Simulation summary

r2SCAN+rVV10 predicts that HgInAsSe [R3m, No. 160] has an enthalpy of formation of -0.3 eV atom⁻¹.

PBE0 gives PbGeF6 [R-3, No. 148] an enthalpy of formation of -2.6 eV atom⁻¹.

DFT (r2SCAN) predicts that UGaGe2 [P4/mmm] has an enthalpy of formation of -0.4 eV atom⁻¹.

DFT (r2SCAN) gives NbNiSi [Pnma, No. 62] an enthalpy of formation of -0.8 eV atom⁻¹.

DFT (r2SCAN) predicts that LaAg2Si2 [I4/mmm, No. 139] has an enthalpy of formation of -0.5 eV atom⁻¹.

r2SCAN+rVV10 predicts that tetragonal Pb3O4 has an enthalpy of formation of -1.2 eV atom⁻¹. In experiments on it, the formation enthalpy is -718.4 kJ/mol (298.15 K).

r2SCAN+rVV10 gives Au3TiTe4 [P-43m] an enthalpy of formation of -0.3 eV atom⁻¹.

hybrid DFT (HSE06) gives Sm2OS2 [P2_1/c, No. 14] an enthalpy of formation of -2.8 eV atom⁻¹.